First-principles data

According to DFT (r2SCAN), a slab cut parallel to the (100) plane of Rh-Co-Pt compound Rh6CoPt2 (ca. 11 Å thick, in the ordered crystal's own setting, outermost Rh sites occupied by Ir) (remark: doubtful) has a work function of 5.06 eV.
At the DFT (LDA) level, a (001)-oriented surface of Zr-Bi compound ZrBi (P2_13) (t_film = 8.6 Å) shows a work function of 4.28 eV.